With r2SCAN+rVV10, we obtain for Cu2CdSnTe3S (Cm) a root-mean-square displacement of Cu along one axis at 0 K of 0.054 Å, a root-mean-square displacement of Cd along one axis at 0 K of 0.047 Å, a root-mean-square displacement of Sn along one axis at 0 K of 0.040 Å, a root-mean-square displacement of Te along one axis at 0 K of 0.040 Å and a root-mean-square displacement of S along one axis at 0 K of 0.053 Å.

Calculations on KAu(IO3)4 (C2) with r2SCAN meta-GGA yield a root-mean-square displacement of K along one axis at 0 K of 0.069 Å, a root-mean-square displacement of Au along one axis at 0 K of 0.033 Å, a root-mean-square displacement of I along one axis at 0 K of 0.038 Å and a root-mean-square displacement of O along one axis at 0 K of 0.068 Å.

Calculations on In2GeSe (I-42d) with r2SCAN+rVV10 yield a root-mean-square displacement of In along one axis at 0 K of 0.044 Å, a root-mean-square displacement of Ge along one axis at 0 K of 0.045 Å and a root-mean-square displacement of Se along one axis at 0 K of 0.045 Å.

With r2SCAN+rVV10, we obtain for AgAlP2S6 (C2) a root-mean-square displacement of Ag along one axis at 0 K of 0.058 Å, a root-mean-square displacement of Al along one axis at 0 K of 0.056 Å, a root-mean-square displacement of P along one axis at 0 K of 0.046 Å and a root-mean-square displacement of S along one axis at 0 K of 0.053 Å.

With r2SCAN meta-GGA, we obtain for CaCuIrO5 (P1) a root-mean-square displacement of Ca along one axis at 0 K of 0.051 Å, a root-mean-square displacement of Cu along one axis at 0 K of 0.044 Å, a root-mean-square displacement of Ir along one axis at 0 K of 0.027 Å and a root-mean-square displacement of O along one axis at 0 K of 0.058 Å.

With r2SCAN+U, we obtain for MgTaV2O6 (P1) a root-mean-square displacement of Mg along one axis at 0 K of 0.050 Å, a root-mean-square displacement of Ta along one axis at 0 K of 0.028 Å, a root-mean-square displacement of V along one axis at 0 K of 0.038 Å and a root-mean-square displacement of O along one axis at 0 K of 0.052 Å.

With r2SCAN meta-GGA, we obtain for MgS (P63mc) a root-mean-square displacement of Mg along one axis at 0 K of 0.060 Å and a root-mean-square displacement of S along one axis at 0 K of 0.054 Å.

With r2SCAN+U, we obtain for CaSc2VO6 (P1) a root-mean-square displacement of Ca along one axis at 0 K of 0.048 Å, a root-mean-square displacement of Sc along one axis at 0 K of 0.041 Å, a root-mean-square displacement of V along one axis at 0 K of 0.038 Å and a root-mean-square displacement of O along one axis at 0 K of 0.055 Å.

With r2SCAN+rVV10, we obtain for Cd3Te2S (P3m1) a root-mean-square displacement of Cd along one axis at 0 K of 0.049 Å, a root-mean-square displacement of Te along one axis at 0 K of 0.043 Å and a root-mean-square displacement of S along one axis at 0 K of 0.055 Å.

Calculations on AgScV2O7 (C2) with r2SCAN meta-GGA yield a root-mean-square displacement of Ag along one axis at 0 K of 0.056 Å, a root-mean-square displacement of Sc along one axis at 0 K of 0.043 Å, a root-mean-square displacement of V along one axis at 0 K of 0.040 Å and a root-mean-square displacement of O along one axis at 0 K of 0.065 Å.

With r2SCAN meta-GGA, we obtain for RuOF3 (P212121) a root-mean-square displacement of Ru along one axis at 0 K of 0.032 Å, a root-mean-square displacement of O along one axis at 0 K of 0.057 Å and a root-mean-square displacement of F along one axis at 0 K of 0.062 Å.

Calculations on ZnSnAs2 (R3m) with r2SCAN+rVV10 yield a root-mean-square displacement of Zn along one axis at 0 K of 0.049 Å, a root-mean-square displacement of Sn along one axis at 0 K of 0.039 Å and a root-mean-square displacement of As along one axis at 0 K of 0.043 Å.

With r2SCAN meta-GGA, we obtain for Be2SnGeAs4 (I-4) a root-mean-square displacement of Be along one axis at 0 K of 0.068 Å, a root-mean-square displacement of Sn along one axis at 0 K of 0.036 Å, a root-mean-square displacement of Ge along one axis at 0 K of 0.040 Å and a root-mean-square displacement of As along one axis at 0 K of 0.040 Å.

Calculations on Mg(ClO4)2 (P21/c) with r2SCAN meta-GGA yield a root-mean-square displacement of Mg along one axis at 0 K of 0.055 Å, a root-mean-square displacement of Cl along one axis at 0 K of 0.045 Å and a root-mean-square displacement of O along one axis at 0 K of 0.069 Å.

With r2SCAN meta-GGA, we obtain for LiTaTeO6 (R3) a root-mean-square displacement of Li along one axis at 0 K of 0.088 Å, a root-mean-square displacement of Ta along one axis at 0 K of 0.026 Å, a root-mean-square displacement of Te along one axis at 0 K of 0.026 Å and a root-mean-square displacement of O along one axis at 0 K of 0.054 Å.

With r2SCAN meta-GGA, we obtain for Ag2GaBSe4 (I-4) a root-mean-square displacement of Ag along one axis at 0 K of 0.054 Å, a root-mean-square displacement of Ga along one axis at 0 K of 0.044 Å, a root-mean-square displacement of B along one axis at 0 K of 0.061 Å and a root-mean-square displacement of Se along one axis at 0 K of 0.043 Å.

Calculations on Li2Ga2GeS6 (Fdd2) with r2SCAN meta-GGA yield a root-mean-square displacement of Li along one axis at 0 K of 0.117 Å, a root-mean-square displacement of Ga along one axis at 0 K of 0.045 Å, a root-mean-square displacement of Ge along one axis at 0 K of 0.043 Å and a root-mean-square displacement of S along one axis at 0 K of 0.056 Å.

Calculations on BaAu2SnS4 (C2221) with r2SCAN+rVV10 yield a root-mean-square displacement of Ba along one axis at 0 K of 0.045 Å, a root-mean-square displacement of Au along one axis at 0 K of 0.040 Å, a root-mean-square displacement of Sn along one axis at 0 K of 0.041 Å and a root-mean-square displacement of S along one axis at 0 K of 0.055 Å.

Calculations on InPSe3S (P1) with r2SCAN+rVV10 yield a root-mean-square displacement of In along one axis at 0 K of 0.043 Å, a root-mean-square displacement of P along one axis at 0 K of 0.048 Å, a root-mean-square displacement of Se along one axis at 0 K of 0.049 Å and a root-mean-square displacement of S along one axis at 0 K of 0.058 Å.

Calculations on GaPSe3S (P1) with r2SCAN+rVV10 yield a root-mean-square displacement of Ga along one axis at 0 K of 0.045 Å, a root-mean-square displacement of P along one axis at 0 K of 0.047 Å, a root-mean-square displacement of Se along one axis at 0 K of 0.047 Å and a root-mean-square displacement of S along one axis at 0 K of 0.056 Å.

With r2SCAN meta-GGA, we obtain for KBPO4F (Cc) a root-mean-square displacement of K along one axis at 0 K of 0.063 Å, a root-mean-square displacement of B along one axis at 0 K of 0.053 Å, a root-mean-square displacement of P along one axis at 0 K of 0.042 Å, a root-mean-square displacement of O along one axis at 0 K of 0.059 Å and a root-mean-square displacement of F along one axis at 0 K of 0.065 Å.

With r2SCAN meta-GGA, we obtain for KLiN2H4S2O6 (P21) a root-mean-square displacement of K along one axis at 0 K of 0.066 Å, a root-mean-square displacement of Li along one axis at 0 K of 0.084 Å, a root-mean-square displacement of N along one axis at 0 K of 0.072 Å, a root-mean-square displacement of H along one axis at 0 K of 0.142 Å, a root-mean-square displacement of S along one axis at 0 K of 0.050 Å and a root-mean-square displacement of O along one axis at 0 K of 0.073 Å.

With r2SCAN+U, we obtain for ScTi2O5 (Cc) a root-mean-square displacement of Sc along one axis at 0 K of 0.041 Å, a root-mean-square displacement of Ti along one axis at 0 K of 0.039 Å and a root-mean-square displacement of O along one axis at 0 K of 0.054 Å.

Calculations on MgBeS2 (Cm) with r2SCAN meta-GGA yield a root-mean-square displacement of Mg along one axis at 0 K of 0.058 Å, a root-mean-square displacement of Be along one axis at 0 K of 0.070 Å and a root-mean-square displacement of S along one axis at 0 K of 0.050 Å.